Computed values

TASK predicts that N on O's site near the interface of Al2O3 on Al0.25Ga0.75N(0001) (2.9 Å into the amorphous Al2O3 from interface 2, the N face, (000-1), of Al0.25Ga0.75N against Al2O3, at a site bonded to 3 Al) (remark: one site in one model; includes a wider rearrangement of the stack; not converged with the cell's size; its depth differs with its charge; the same calculation in HSE06 missed its lab check) has an ε(+3/+2) − E_VBM, Al₀.₂₅Ga₀.₇₅N of 0.06 eV.